First-principles data

Formula; Method; Remark; Total dielectric constant (electronic + ionic)
glassy AlGeNaTiOx (Al:Ge:Na:Ti = 53:28:14:5); DFT-r2SCAN; a learned potential made the glass; 8.53
glassy Si-O-N (N/(N+O) = 0.38); DFT-r2SCAN; a learned potential made the glass; 5.99
glassy Ge–Te–S (44 at.% Ge, 17 at.% Te and 39 at.% S); DFT-r2SCAN; a learned potential made the glass; 16.9
glassy (Hf0.66Zr0.34)O2; DFT-r2SCAN; a learned potential made the glass; 21.1
glassy Sn-Zn-In-O (cation ratio Sn:Zn:In = 38:34:28); DFT-r2SCAN; a learned potential made the glass; 15.1
glassy Si–Te–Se (47 at.% Si, 27 at.% Te and 26 at.% Se); DFT-r2SCAN; a learned potential made the glass; 9.05
glassy Hf-Sc-Zr-O-N (cation ratio Hf:Sc:Zr = 74:19:7, N/(N+O) = 0.38); DFT-r2SCAN; a learned potential made the glass; 23.0
glassy AlNbSiOx (Al:Nb:Si = 53:36:11); DFT-r2SCAN; a learned potential made the glass; 12.1
glassy AlZrHfOx (Al:Zr:Hf = 64:19:17); DFT-r2SCAN; a learned potential made the glass; 14.0
glassy ZnHfInOx (Zn:Hf:In = 65:30:5); DFT-r2SCAN; a learned potential made the glass; 16.0
glassy Ge–Te–S (43 at.% Ge, 17 at.% Te and 40 at.% S); DFT-r2SCAN; a learned potential made the glass; 15.5
glassy aluminum yttrium oxide (Al0.5Y0.5O1.5); DFT-r2SCAN; a learned potential made the glass; 13.6
glassy Ge–As–Se (24 at.% Ge, 8 at.% As and 68 at.% Se); DFT-r2SCAN; a learned potential made the glass; 7.77
glassy AlTiOx (Al:Ti = 53:47); DFT-r2SCAN; a learned potential made the glass; 16.8
glassy Hf-Ba-O-N (cation ratio Hf:Ba = 60:40, N/(N+O) = 0.5); DFT-r2SCAN; a learned potential made the glass; 18.0
amorphous Ge46S22Se19Te13; DFT-r2SCAN; a learned potential made the glass; 19.7